Calculated properties

crystal	symmetry	method	remark	result
Ag2HgGeS4	I-42m	DFT (r2SCAN)	-	orientationally averaged effective hole mass (harmonic average) 0.274 m₀
trigonal Ba3Ge2In3O14Sb	P321	r²SCAN-L	-	orientationally averaged effective hole mass (harmonic average) 4.552 m₀
AuPO4	I-4	DFT (r2SCAN)	doubtful: two programs disagree under PBEsol	orientationally averaged effective hole mass (harmonic average) 3.128 m₀
monoclinic ordered In0.5Ga0.5As0.25Sb0.25P0.5	Pm	HISS	-	orientationally averaged effective hole mass (harmonic average) 0.191 m₀; excess enthalpy over a mechanical mixture of Pm In2Ga2AsSb3 and Pm In2Ga2AsP3 10.69 meV/atom
orthorhombic Ca4MgS3Te2	Imm2	DFT (PBEsol)	-	orientationally averaged effective hole mass (harmonic average) 0.376 m₀; highest Gamma-point phonon wavenumber of the calculated cell 307.0 cm^-1
hexagonal B2Ba3Hf3O12	P-62m	TASK	doubtful	orientationally averaged effective hole mass (harmonic average) 2.654 m₀
trigonal magnesium orthogermanate (Mg2GeO4)	P-3m1	DFT (r2SCAN)	-	orientationally averaged effective hole mass (harmonic average) 8.743 m₀
monoclinic Cl2F4KRbTi	Cm	r²SCAN+D3(BJ)-ATM	doubtful	orientationally averaged effective hole mass (harmonic average) 4.929 m₀
orthorhombic B2NP	Pmc21	rSCAN	-	orientationally averaged effective hole mass (harmonic average) 0.305 m₀
TeAsI	P63mc	r²SCAN+D3(BJ)	-	orientationally averaged effective hole mass (harmonic average) 0.674 m₀
rhombohedral ordered TiPtGe0.5Si0.5	R3m	rev-vdW-DF2	-	orientationally averaged effective hole mass (harmonic average) 0.705 m₀
tetragonal AgAlIn4Se8	P-42m	DFT (r2SCAN)	-	orientationally averaged effective hole mass (harmonic average) 1.033 m₀
trigonal CsGeI6Sb	P312	vdW-DF2	doubtful: it relaxed to a cell whose proportions differ from the given one's by over 8%	orientationally averaged effective hole mass (harmonic average) 1.863 m₀
monoclinic ordered In0.5Al0.5S	C2/c	DFT (r2SCAN)	doubtful	orientationally averaged effective hole mass (harmonic average) 0.312 m₀
monoclinic B2Ba2CaS6	C2/m	DFT (PBEsol)	-	orientationally averaged effective hole mass (harmonic average) 0.645 m₀; arithmetic mean of the Voigt and Reuss shear moduli 17.33 GPa; Young's modulus (Voigt–Reuss–Hill average) 45.82 GPa; polycrystalline Poisson's ratio ν (Hill average) 0.322; vL (polycrystal) 4.381 km s⁻¹; polycrystalline transverse sound velocity 2.244 km s⁻¹
monoclinic ordered CuBS1.5Se0.5	C2	TASK	-	orientationally averaged effective hole mass (harmonic average) 0.533 m₀
orthorhombic ordered FrNaTe0.5Se0.5	Imma	DFT (r2SCAN)	-	orientationally averaged effective hole mass (harmonic average) 1.008 m₀; highest Gamma-point phonon wavenumber of the calculated cell 187.9 cm^-1; excess enthalpy over a mechanical mixture of P4/nmm FrNaTe and P4/nmm FrNaSe 10.67 meV/atom
hexagonal COScY	P63mc	DFT (r2SCAN)	-	orientationally averaged effective hole mass (harmonic average) 1.180 m₀
tetragonal ordered Sr0.8Ba0.2S	I4/mmm	WC	-	orientationally averaged effective hole mass (harmonic average) 0.491 m₀
rhombohedral As2HgNa2Rb2	R-3m	DFT (PBEsol)	doubtful	orientationally averaged effective hole mass (harmonic average) 1.333 m₀
tetragonal Ag2AlBSe4	I-4	DFT (PBEsol)	doubtful	orientationally averaged effective hole mass (harmonic average) 0.704 m₀
HgZn4S5	I-4	HLE17	-	orientationally averaged effective hole mass (harmonic average) 0.475 m₀
monoclinic AcK2LaO4	P2/m	SOGGA	-	orientationally averaged effective hole mass (harmonic average) 1.237 m₀
Pt2Br5ClI2	Cm	rVV10	doubtful	orientationally averaged effective hole mass (harmonic average) 0.935 m₀